With HSE06@PBE, we obtain for the (112̄0) Mg₃SSe₂ surface (space group P3m1, #156) (6.2 Å film) an ionization potential of 6.6 eV.
With DFT (PBE), we obtain for neutral V(Sr) (next to 1 S and 5 Se) in ordered SrSe₀.₅S₀.₅ (space group P4/nmm, #129) (32-atom cell) (remark: doubtful: the moment doesn't fit the electron count, so bands are partly filled on this k-mesh) a net spin moment of the cell of 1.526 μB and a largest spin moment on one atom of 0.386 μB.
Calculations on a (1 1 0)-oriented surface of roquesite (CuInS₂) (3.9 Å film) with HSE06 hybrid DFT yield an electron affinity of 3.6 eV. Experimentally, CuInS2 (chalcopyrite, I-42d) has an electron affinity of 4.04 eV.
With r2SCAN meta-GGA, we obtain for the (10-10) surface of hcp Pd (space group P63/mmc) (4.7 Å film) a density of states within about 0.2 eV of the Fermi level of 1.660 states/eV per atom.
Calculations on HfSnSi₂O₈ (space group Fmm2, #42) with r2SCAN meta-GGA yield a mean electron effective mass of 0.99 electron masses.
Calculations on a thin film exposing the (110) face of RuNiSi₂ (about 8 Å thick) with DFT-LDA yield a density of states within about 0.2 eV of the Fermi level of 0.574 states/eV per atom.
Calculations on HfMoAs₂ (space group Imm2, #44) with PET-OMAD-S (machine-learned potential) yield a formation energy of -0.7 eV per atom.
Calculations on the (0 0 1) rutile SnO₂ surface (space group P4₂/mnm, #136) (9.6 Å film) with rigid-ion Morse (force field) yield a surface energy of 2.5 J/m².
With RPBE, we obtain for Fe₅Co₂Ni₃ (space group P2/m, #10) a density of states within about 0.4 eV of the Fermi level of 0.964 states/eV per atom, a spin polarisation near the Fermi level of -32.67 % and a largest spin moment on one atom of 2.538 μB.
Calculations on the (100) surface of TaNbCN (space group Pmm2) (7.8 Å film) with DFT (PBEsol) yield a mean distance to the nearest neighbour of 2.121 Å, a distance between the film's outermost nuclei of 6.385 Å and a shortest distance between two atoms of 2.070 Å.
With Stillinger-Weber (force field), we obtain for HgZnSe2 (space group P3m1) a bulk modulus of 59 GPa.
Calculations on the (1 1 0) B3 AlP surface (5.8 Å film) with PBEsol+D3(BJ) yield a computed smallest direct gap of 0.428 eV. Measurements on bulk AlP (zincblende, F-43m) find a smallest direct gap of 3.62 eV (298 K).
With vdW-DF-C09, we obtain for neutral V(W) (site 1 of 3) in ordered W₀.₇₅Mo₀.₂₅Se₂ (space group Pmm2, #25) (24-atom cell) (remark: doubtful: the moment doesn't fit the electron count, so bands are partly filled on this k-mesh) a net spin moment of the cell of 0.696 μB and a largest spin moment on one atom of 0.082 μB.
Calculations on the (1 0 0) TiVGe₂Si₂ surface (space group C2, #5) (4.2 Å film) with DFT (PBEsol) yield a mean distance to the nearest neighbour of 2.530 Å, a distance between the film's outermost nuclei of 2.528 Å and a shortest distance between two atoms of 2.519 Å.
Calculations on neutral V(In) (site 2 of 2) in ordered In₀.₄Ga₀.₂Al₀.₄P (space group Cm, #8) (30-atom cell, from the pure elements) with PET-OMat-S (machine-learned potential) yield a formation energy of 3.7 eV.
With DFT-LDA, we obtain for ZrOTe (space group P2₁3, #198) a computed band gap of 1.0 eV.